NiAs-type MoN by DFT (LDA) -> electronic density of states near the Fermi level (within about 0.2 eV) 0.465 states/eV per atom, mean Fermi velocity ⟨v_F⟩ 6.978 10⁵ m/s
CaFeCoP2 (I-4m2) by DFT-PBE -> electronic density of states near the Fermi level (within about 0.2 eV) 0.548 states/eV per atom
LaB2 (I4/mmm) by DFT (r2SCAN) -> electronic density of states near the Fermi level (within about 0.2 eV) 0.517 states/eV per atom, mean Fermi velocity ⟨v_F⟩ 5.580 10⁵ m/s
HfWSi4 (Amm2) by r2SCAN+rVV10 -> electronic density of states near the Fermi level (within about 0.2 eV) 0.508 states/eV per atom